Simulation summary

Within PBEsol, the (110) surface of L10 NiPt [P4/mmm] (5.7 Å film) is found to have a ⟨d$_{NN}$⟩ of 2.561 Å, a film thickness measured between the outermost atomic centers of 3.725 Å and a separation of the closest pair of atoms of 2.544 Å.
Within PBEsol, a (010)-oriented Ir1 Te2 surface [C2/m] (film 8.0 angstroms in thickness) is found to have a DOS within ~0.2 eV of E$_{F}$ of 0.477 states/eV per atom.
Within vdW-DF-cx, a Bi-for-Nb substitution in Nb1 S2 Se2 W1 [P3m1] (1 in every 4 substituted) (remark: doubtful: it includes the strain energy of another functional's geometry) is found to have a ΔE$_{sub}$ of 4.79 eV.
Within PBEsol, a (10$\bar{1}$0)-oriented hcp Ni surface (film 16.9 angstroms in thickness) is found to have a net magnetic moment μ of 0.65 μB/atom.
Within LDA, a neutral H interstitial in WGeSi [I4mm] (27-atom cell, from the pure elements) (remark: doubtful: it includes the strain energy of another functional's geometry) is found to have a ΔE$_{f}$ of 0.93 eV.
Within PET-MAD-S 1.6+D3(BJ) (machine-learned potential), S3 Sb4 Se3 [Pm] is found to have a V/N of 26.5 Å³/atom.
a (001)-oriented α-Sn surface [Fd$\bar{3}$m] (film thickness: 8.3 Å, termination: H) was studied in PBE, where its ionization potential equals 5.04 eV.
AlIn3 [I4/mmm] was studied in PET-OMAD-S (machine-learned potential) (remark: doubtful: it relaxed to a cell whose proportions differ from the given one's by over 8%), where its alloy formation energy referenced to the I4/mmm phases of indium and aluminum equals 110.8 meV/atom.
Within PBEsol, a (010)-oriented Nb1 O4 W1 surface [Cmmm] (film 3.5 angstroms in thickness) is found to have a γ$_{surf}$ of 1.45 J m⁻².
Within PBEsol, N5 Nb2 Ta1 V2 [P3m1] (remark: doubtful: the average over energy may be far from the value at the Fermi level itself, and can even change the other way) is found to have a DOS within ~0.4 eV of E$_{F}$ of 0.160 states/eV per atom.
Within PBEsol, a (110)-oriented B2 SiRu surface (film 6.2 angstroms in thickness) is found to have a ⟨d$_{NN}$⟩ of 2.483 Å, a film thickness measured between the outermost atomic centers of 4.152 Å and a separation of the closest pair of atoms of 2.445 Å.
Within PBEsol, a B-for-Si substitution in low cristobalite (SiO$_{2}$) (1 in every 8 substituted) is found to have a net spin magnetisation per cell of 1 μB and a maximum local spin moment of 0.142 μB.
Within PBEsol, a (001)-oriented Al4 Mg1 surface [C2/m] (film 18.7 angstroms in thickness) is found to have a γ$_{surf}$ of 1.18 J m⁻².
Within r2SCAN, As substituting for Se (6-fold site) in a sheet of Sb4Se3Te3 (1 in 6) (remark: doubtful) is found to have a net spin magnetisation per cell of 0.332 μB and a maximum local spin moment of 0.028 μB.
Within WC, a (0001)-oriented Au1 Cu3 O2 surface [R$\bar{3}$m] (film 11.6 angstroms in thickness) is found to have an electron affinity of 5.17 eV.
An As-for-S substitution in Cs1 Li3 S2 [P$\bar{3}$m1] (1 in every 12 substituted) was studied in PBE, where its ΔE$_{sub}$ equals 3.11 eV.
Within r2SCAN, neutral H at an interstitial site in Cd1 Mo1 O6 Sn1 [P312] (27-atom supercell, referenced to the pure elements) (remark: doubtful: it includes the strain energy of another functional's geometry) is found to have a ΔE$_{f}$ of -0.88 eV.
Within r2SCAN, a (100)-oriented Cd2 Hg1 Mg2 Se4 Te1 surface [C2] (film 14.5 angstroms in thickness) (remark: doubtful: the cells may differ in a second way, such as a distortion that only some of them made, so their differences needn't come from the stated change) is found to have a γ$_{surf}$ of 0.69 J m⁻².
Within MACE-MPA-0 (machine-learned potential), neutral Zn on the Ge site in ilmenite-type ZnGeO$_{3}$ [R$\bar{3}$] (40-atom supercell, referenced to the pure elements) is found to have a ΔE$_{f}$ of 3.49 eV.
a (10$\bar{1}$0)-oriented w-BN surface (film 6.6 angstroms in thickness) was studied in non-SCC DFTB+LJ (tight binding), where its γ$_{surf}$ equals -1.95 J m⁻².
Within LDA, Sc2GaBAl4N8 [I-4m2] (remark: doubtful) is found to have a directionally averaged hole effective mass (harmonic mean) of 2.473 mₑ.
Within PBE+D3(BJ), an isolated sheet of Bi2 Sb2 Se3 Te3 [Cm] (1 ML) (remark: doubtful) is found to have an ionization potential of 5.53 eV.
Within PBE, Cd4 S1 Se1 Te2 [Pmm2] is found to have a directionally averaged hole effective mass (harmonic mean) of 0.139 mₑ, a Hill shear modulus of 14.36 GPa, an aggregate Young's modulus Y (VRH) of 38.60 GPa, a Poisson's ratio (Hill) of 0.344, an isotropic aggregate V$_{P}$ of 3.376 km/s and a polycrystalline shear wave velocity of 1.644 km/s.
A Se-for-I substitution in I1 S1 Sb1 [Pnma] (1 in every 8 substituted) was studied in LDA (remark: doubtful: the moment doesn't fit the electron count, so bands are partly filled on this k-mesh), where its net spin magnetisation per cell equals 0.559 μB and its maximum local spin moment equals 0.260 μB.